Calculated properties

formula	symmetry	expt.	functional	shear modulus [GPa]	Young's modulus [GPa]
WFe2Be3	P6/mmm	-	PBEsol	132	331
CsHfReN4	R-3m	-	r2SCAN+rVV10	20	52
Sn7Nb4O24	P2/m	-	r²SCAN	85	219
CsScZr2SbTe	P4mm	-	r²SCAN	30	75
CuHf3S6	P31m	-	r²SCAN	33	83
BaCu2O4	I41/a	-	r2SCAN+U	31	85
Cr2Ti2O7	P-1	-	r2SCAN+U	100	259
Mg6Cr2RhV9O24	C2/m	-	r²SCAN	65	175
KHf20HTe8	Pm	-	r2SCAN+rVV10	24	59
ScHfVMo3C6	P-6c2	-	r²SCAN	198	484
ScPd4Cd3	I4/mmm	-	r²SCAN	51	135
CaNiGe	P4/nmm	-	r²SCAN	38	95
Rb9ScRh8Sn12O42	P-1	-	r²SCAN	30	78
C	Immm	C (diamond, Fd-3m): shear modulus = 535.7 GPa, Young's modulus = 1000 GPa (type IIa)	r2SCAN+rVV10	36	86
Li2TiN2	I4_1/acd	-	r²SCAN	41	107
BaCa5YBi2AlO6	Cmcm	-	r²SCAN	29	73
SrRuGe	P4/nmm	-	r2SCAN+rVV10	36	88
Ni5Si	Cmmm	-	r²SCAN	99	259
ordered Hf0.25Ti0.75	P6_3/mmc	-	r²SCAN	53	138
TiMoAl2Si2	Amm2	-	r²SCAN	104	253
AgNbO3	R-3	-	r2SCAN+rVV10	21	59
Sc15Ru8Pt8Si	F-43m	-	r²SCAN	64	169
ZrIn3	I4/mmm	-	r²SCAN	55	135
BaSrNF	R3m	-	r2SCAN+rVV10	29	74